Task: estimate the DFT (r2SCAN) result for an Pt atom occupying an Ta site in amorphous Ta4N (unweighted average over sites) (remark: not checked against measurements; a learned potential made the glass; sites were chosen for an easy hop of the host's atom).
Answer: binding energy to a neighboring Ta vacancy (positive = attractive) -0.05 eV, Em (hop into adjacent Ta vacancy) 1.37 eV and vacancy-hop activation energy relative to Ta self-diffusion (migration barrier difference minus binding energy) 0.51 eV

Task: estimate the DFT (r2SCAN) result for an Zn atom occupying an Ta site in amorphous Ta4N (unweighted average over sites) (remark: not checked against measurements; a learned potential made the glass; sites were chosen for an easy hop of the host's atom).
Answer: binding energy to a neighboring Ta vacancy (positive = attractive) 0.05 eV, Em (hop into adjacent Ta vacancy) 0.42 eV and vacancy-hop activation energy relative to Ta self-diffusion (migration barrier difference minus binding energy) -0.46 eV